First-principles data

We ran LDA on Hf<sub>2</sub>AlB<sub>6</sub>(10-10) (space group P6/mmm, no. 191) (slab thickness = 18.5 Å) (remark: doubtful: it includes the strain energy of another functional's geometry) and found that its γ<sub>surf</sub> is 3.8 J/m². When RuWO<sub>5</sub>(1 1 0) (space group Pmma, no. 51) (slab thickness = 4.0 Å) is calculated with HSE03+SOC (remark: doubtful: it includes the strain energy of another functional's geometry), the γ<sub>surf</sub> is 1.3 J/m². We ran PET-MAD-S 1.6 (machine-learned potential) on Ru<sub>2</sub>ZnAl<sub>3</sub>(1 0 1) (space group P4/mmm, no. 123) (slab thickness = 11.7 Å) and found that its γ<sub>surf</sub> is 2.5 J/m². We ran r2SCAN+rVV10 on Pd<sub>7</sub>Cu<sub>4</sub>Ga(10-10) (space group P-3m1, no. 164) (slab thickness = 7.3 Å) and found that its γ<sub>surf</sub> is 1.9 J/m². When Sc<sub>2</sub>CoSiGe(0 1 0) (space group C2/m, no. 12) (slab thickness = 7.8 Å) is calculated with r2SCAN, the γ<sub>surf</sub> is 2.1 J/m². When Ti<sub>3</sub>IrCo<sub>2</sub>(10-10) (space group P-3m1, no. 164) (slab thickness = 11.0 Å) is calculated with PBEsol, the γ<sub>surf</sub> is 2.3 J/m². We ran HSEsol on In<sub>4</sub>GaP<sub>5</sub>(1 0 0) (space group I-4m2, no. 119) (slab thickness = 6.1 Å) (remark: doubtful: it includes the strain energy of another functional's geometry) and found that its γ<sub>surf</sub> is 0.8 J/m². We ran r2SCAN on Sc<sub>4</sub>TiIr<sub>5</sub>(1 1 0) (space group P4/mmm, no. 123) (slab thickness = 8.7 Å) and found that its γ<sub>surf</sub> is 2.0 J/m². We ran HSE06 on vacancy-ordered double perovskite rubidium hafnium chloride(1 1 1) (space group Fm-3m, no. 225) (slab thickness = 17.5 Å) and found that its γ<sub>surf</sub> is 0.0 J/m². We ran MS1 on MgRuGa(1 1 0) (space group I4mm, no. 107) (slab thickness = 9.0 Å) (remark: doubtful: it includes the strain energy of another functional's geometry) and found that its γ<sub>surf</sub> is 1.6 J/m². When the (110) surface of Sc2HfIr3 (space group P4/mmm) (4.4 Å film) is calculated with vdW-DF-cx (remark: doubtful: it includes the strain energy of another functional's geometry), the γ<sub>surf</sub> is 2.2 J/m². When the (10-10) surface of Li2ZrF6 (space group P-31m) (12.9 Å film) is calculated with r2SCAN, the γ<sub>surf</sub> is 0.4 J/m². We ran r2SCAN on the (0 0 1) surface of cobalt phosphoselenide (CoPSe) (space group P2<sub>1</sub>3, no. 198) (slab thickness = 8.3 Å) and found that its γ<sub>surf</sub> is 1.1 J/m². We ran PET-MAD-S 1.6 (machine-learned potential) on the (110) surface of CuSnBiTe3 (space group P21/m) (7.7 Å film) and found that its γ<sub>surf</sub> is 0.2 J/m². When Zn<sub>3</sub>S<sub>2</sub>Se(11-20) (space group P3m1, no. 156) (slab thickness = 5.8 Å) is calculated with PET-MAD-S 1.6 (machine-learned potential), the γ<sub>surf</sub> is 0.5 J/m². When Hf<sub>5</sub>NbFe<sub>4</sub>(1 0 1) (space group P4/mmm, no. 123) (slab thickness = 6.1 Å) is calculated with PET-OMat-S (machine-learned potential), the γ<sub>surf</sub> is 2.3 J/m². When the (100) surface of Ag4Al7 (space group C2/m) (9.1 Å film) is calculated with PET-OMAD-S (machine-learned potential), the γ<sub>surf</sub> is 1.0 J/m². When Co<sub>6</sub>BSn<sub>2</sub>(1 1 1) (space group Fm-3m, no. 225) (slab thickness = 4.3 Å) is calculated with r2SCAN+rVV10 (remark: doubtful: it includes the strain energy of another functional's geometry), the γ<sub>surf</sub> is 1.6 J/m². When RbNbCl<sub>6</sub>(11-20) (space group R-3, no. 148) (slab thickness = 14.1 Å) is calculated with MS0 (remark: doubtful: it includes the strain energy of another functional's geometry), the γ<sub>surf</sub> is 0.0 J/m². We ran r2SCAN on ZrTa<sub>5</sub>Mo<sub>6</sub>(0 0 1) (space group Immm, no. 71) (slab thickness = 13.6 Å) and found that its γ<sub>surf</sub> is 2.9 J/m². When Sc<sub>2</sub>AlN<sub>3</sub>(1 0 0) (space group P2<sub>1</sub>/m, no. 11) (slab thickness = 5.3 Å) is calculated with r2SCAN, the γ<sub>surf</sub> is 3.7 J/m². When the (11-20) surface of CrTi2ZrN4 (space group R3m) (6.1 Å film) is calculated with PBEsol, the γ<sub>surf</sub> is 2.7 J/m². When Pt<sub>3</sub>Pd<sub>7</sub>(1 0 0) (space group C2/m, no. 12) (slab thickness = 20.6 Å) is calculated with PET-OMat-S (machine-learned potential), the γ<sub>surf</sub> is 1.7 J/m². We ran r2SCAN+D3(BJ) on the (100) surface of Ca2GeP2 (space group Cmc21) (3.8 Å film) and found that its γ<sub>surf</sub> is 0.8 J/m².